Computed values

Si$_3$H$_8$ on a tetragonal MoSi$_2$(110) surface terminated by both Mo and Si atoms was studied in detailed balance with unit sticking on rev-vdW-DF2 (remark: this method missed its lab check on binding energies; an adsorbate has partly split), where its log10(k$_{des}$/s⁻¹) at 200 °C equals -15.5, its log10(k$_{des}$/s⁻¹) at 300 °C equals -9.4 and its log10(k$_{des}$/s⁻¹) at 400 °C equals -5.2.
MoOCl3 adsorbed on Mo(110) was studied in detailed balance with unit sticking on r2SCAN+rVV10//rev-vdW-DF2 (remark: the same calculation in rev-vdW-DF2 missed its lab check on binding energies; some starts fell apart, so it may be short-lived), where its log10(k$_{des}$/s⁻¹) at 200 °C equals -41.9, its log10(k$_{des}$/s⁻¹) at 300 °C equals -31.3 and its log10(k$_{des}$/s⁻¹) at 400 °C equals -23.8.
Within detailed balance with unit sticking on RPBE//rev-vdW-DF2, adsorbed CH$_3$C(CH$_2$)CH$_3$ on Ru(10-15) (remark: the same calculation in rev-vdW-DF2 missed its lab check on binding energies) is found to have a log10(k$_{des}$/s⁻¹) at 200 °C of 9.8, a log10(k$_{des}$/s⁻¹) at 300 °C of 11.0 and a log10(k$_{des}$/s⁻¹) at 400 °C of 11.8.
Within detailed balance with unit sticking on optB88-vdW//rev-vdW-DF2, CH2CHCHO adsorbed on Rh(111) (remark: the same calculation in rev-vdW-DF2 missed its lab check on binding energies) is found to have a log10(k$_{des}$/s⁻¹) at 200 °C of -2.6, a log10(k$_{des}$/s⁻¹) at 300 °C of 1.1 and a log10(k$_{des}$/s⁻¹) at 400 °C of 3.7.